[LAK on r²SCAN geometries] a-In–Ga–Zn–O with cation ratio In:Ga:Zn = 1:4:1, Ga atom (bonded to 4 O; 2.58 Å from the defect) at interstitial H (charge +1; as a hydroxyl; nearest metals Ga at 2.4 Å, Ga at 2.6 Å, In at 2.6 Å, Ga at 2.8 Å and Ga at 2.9 Å) (remark: such values missed their lab check; a learned potential made the glass; includes a lasting rearrangement of the glass): quadrupole interaction constant C_Q of the ⁷¹Ga nucleus = 15.3 MHz
[r²SCAN+rVV10//rev-vdW-DF2] scission of surface-bound CH2CO into surface-bound CH2 and CO on W(110) (remark: not checked against measurements): reaction energy for separately adsorbed reactants and products = -0.28 eV
[r²SCAN] amorphous Ga-Zn mixed oxide with a molar Ga-to-Zn ratio of 1:2, O atom (bonded to 1 Ga and 3 Zn; 2.61 Å from the defect) at an O vacancy holding one H (charge -1; as H on metal; the missing O was bonded to 2 Ga and 1 Zn; nearest metals Zn at 1.6 Å, Ga at 1.8 Å, Zn at 3.0 Å, Ga at 3.2 Å and Zn at 3.3 Å) (remark: such values missed their lab check; a learned potential made the glass; metals trap two of the electrons, and in HSE06 such forms are almost never as stable as charge +1): electric quadrupole coupling constant C_Q of the O-17 nucleus = 1.33 MHz, EFG asymmetry parameter η = 0.56
[HSE06 ΔSCF on r²SCAN geometries] low-density a-InGaZnO4 model with ρ = 5.24 g·cm⁻³, O atom (neighbours Ga at 1.75 Å (which has 4 O), Zn at 1.90 Å (4 O), In at 2.16 Å (4 O); 3.3 Å from the defect) at an O vacancy holding one H (charge -1; as H on metal; the missing O was bonded to 2 In and 2 Zn; nearest metals In at 1.7 Å, Zn at 1.8 Å, In at 2.1 Å, Zn at 2.3 Å and Ga at 3.4 Å) (remark: not checked against measurements; a learned potential made the glass; it may ionize in a larger cell; metals trap two of the electrons, and in HSE06 such forms are almost never as stable as charge +1; without the cell's charged background, about 0.2 eV higher per unit of positive charge): O 1s BE shift vs. mean O BE of the defect-free film = -0.51 eV